MgThN2 (Pnma) | DFT-r2SCAN | calculated minimum direct band gap 0.86 eV | calculated band gap in the presence of spin-orbit coupling 0.73 eV
C20H14I2N4O2 (P-1) | r2SCAN+rVV10 shifted to the HSE06 gap | zero-frequency electronic refractive index 2.01 | electronic dielectric constant 4.04 | refractive index n (λ = 589 nm) 2.15 | double refraction at long wavelengths 0.964 | 589 nm birefringence 1.230 | direct optical absorption onset E_onset at 1 μm⁻¹ 3.45 eV